Calculated properties

Within r²SCAN0, the neutral H vacancy (site 1 of 2) in GeSH₂ (space group Cm, No. 8) (36-atom supercell) is found to have a theoretical energy separation between the highest filled and lowest empty states of 2.048 eV, a net spin magnetization integrated over the cell of 1 μB and a largest local spin magnetic moment μ_spin of 0.259 μB.